Q: What does DFT-r2SCAN give for In2Te2S in Imm2?
A: The high-frequency dielectric constant ε_∞ (r2SCAN) is 7.38.

Task: estimate the DFT-r2SCAN result for silver orthovanadate in I-42m.
Answer: high-frequency dielectric constant ε_∞ (r2SCAN) 5.00

Q: What does DFT-r2SCAN give for LiZn3GaS5 in P1?
A: The high-frequency dielectric constant ε_∞ (r2SCAN) is 5.09.

Task: estimate the DFT-r2SCAN result for Ca3MgTe4 in R-3m.
Answer: high-frequency dielectric constant ε_∞ (r2SCAN) 6.24

Q: What does DFT-r2SCAN give for Cu2SiS3 in Cmc2_1?
A: The high-frequency dielectric constant ε_∞ (r2SCAN) is 7.82.

Q: What does DFT-r2SCAN give for MgNiF6 in R-3?
A: The high-frequency dielectric constant ε_∞ (r2SCAN) is 2.98.

Q: What does DFT-r2SCAN give for Ca6N3IBr2 in P-3m1?
A: The high-frequency dielectric constant ε_∞ (r2SCAN) is 4.76.

Q: What does DFT-r2SCAN give for HfSnO4 in P2/c?
A: The high-frequency dielectric constant ε_∞ (r2SCAN) is 4.22.

Q: What does DFT-r2SCAN give for Sc2MoO6 in P4_2/mnm?
A: The high-frequency dielectric constant ε_∞ (r2SCAN) is 5.66.

Q: What does DFT-r2SCAN give for IrTaO4 in I4_1md?
A: The high-frequency dielectric constant ε_∞ (r2SCAN) is 7.79.

Q: What does DFT-r2SCAN give for Mg4ZnO5 in C2/m?
A: The high-frequency dielectric constant ε_∞ (r2SCAN) is 3.28.

Task: estimate the DFT-r2SCAN result for FeAsTe in P21/c.
Answer: high-frequency dielectric constant ε_∞ (r2SCAN) 21.30